formula  space group  system  theory  result
Zr2IrGe2  P4/mbm  193Ir Mössbauer spectrum  r2SCAN  isomer shift (IS) at the Ir site relative to Ir metal -0.53 mm/s
Tl2Ni2O5  P4/mmm  -  r2SCAN+U  average Bader charge of Tl 1.33 e; average Bader charge of Ni 1.37 e; average Bader charge of O -1.08 e
VFeCo2  P4/mmm  -  r2SCAN  spectral position of the reflectivity minimum 440 nm; reflectance R(λ_dip) 57 %
Mg5Rh2AgBi2  P4/mbm  -  r2SCAN  plasma energy ħω_p 4.38 eV; root-mean-square Fermi velocity 6.38 ×10⁵ m/s; ρ0 × λ 18.1 ×10⁻¹⁶ Ω m²; smallest intraband plasma frequency 3.86 eV; maximum plasma frequency 5.28 eV; product of resistivity and electron mean free path along the most favourable axis 14.0 ×10⁻¹⁶ Ω m²
BaPbSiS4  P2_1/m  -  r2SCAN shifted to the HSE06 gap with spin–orbit coupling  direct absorption onset at α = 1 μm⁻¹ 3.14 eV; calculated offset of the absorption onset above the band gap 0.16 eV; direct absorption onset at α = 10 μm⁻¹ 3.35 eV; optical absorption coefficient for vertical transitions at a wavelength of 589 nm 0.00 per μm; theoretical maximum power conversion efficiency of a 0.5 μm thick solar cell from direct absorption 3.4 %
Ca3Pt5Zn6  Pmmn  -  r2SCAN  electronic density of states at the Fermi level N(EF) 0.37 per eV per atom
BaCuBiAs  P4/nmm  -  r2SCAN+rVV10  imaginary part of the interband dielectric function at 0.5 eV 26; imaginary part of the interband dielectric function at 0.75 eV 8.8; imaginary part of the interband dielectric function at 1 eV 3.3; imaginary part of the interband dielectric function at 1.25 eV 1.4; imaginary part of the interband dielectric function at 1.5 eV 1.1; imaginary part of the interband dielectric function at 2 eV 2.2
KNaZnH4  P21/m  -  r2SCAN shifted to the HSE06 gap  principal refractive index at 589 nm (axis inclined 4° to c) 1.76; refractive index (589 nm, nearly ⊥ bc plane) 1.77; nb(589 nm) 1.77
LaCoAl4Si2  P4/mmm  -  r2SCAN  average imaginary part of the interband relative permittivity (800–2500 nm) 28
Cs2H2As2O7  C2/c  -  r2SCAN  energy above the hull (EAH) 0.0 meV atom⁻¹; atomization energy per atom 3.99 eV/atom; crystallographic density Dx 3.93 g/cm³
La5Sn2As  I4/mcm  -  r2SCAN  La-projected spin moment magnitude from a calculation with spin-orbit coupling 0.27 μ_B; total spin mag. moment incl. SO coupling 3.06 μB per formula unit
Mg2RhPd  P4/mmm  -  r2SCAN  average Bader charge of Mg 1.58 e; average Bader charge of Rh -1.70 e; average Bader charge of Pd -1.47 e